Calculated properties

## monoclinic Hf3N6TiZr2 (Cm)
MACE-MPA-0 (machine-learned potential) results
compression modulus: 267 GPa

## Pb2CdCl6 (P3m1)
DFT (LDA) results
elastic stiffness c13: 17.54 GPa
elastic stiffness c33: 25.02 GPa
elastic stiffness c44: 10.38 GPa

## rhombohedral InN5Y4 (R-3m)
DFT-PBEsol results
calculated minimum direct band gap: 1.107 eV

## hexagonal MoReS2Se2 (P-6m2), -0.5% uniaxial strain along [1-100]
PBE+D3(BJ) results
volume: 18.0 Å^3/atom

## trigonal AuCuSn2 (P-3m1), +1.6% biaxial strain in the (0001) plane
PET-MAD-S 1.6 (machine-learned potential) results
volume: 21.2 Å^3/atom

## tetragonal lithium metaarsenite (P4mm)
rev-vdW-DF2 results
remark: doubtful
reciprocal of the direction-averaged inverse hole effective mass: 1.125 m0

## cadmium telluride, -1.5% biaxial strain in the (001) plane
DFT (r2SCAN) results
frequency of the lowest Γ-point optical mode (negative values denote imaginary frequencies): 138.5 cm⁻¹

## cubic Laves phase Au2Bi
DFT-PBE results
compression modulus: 103 GPa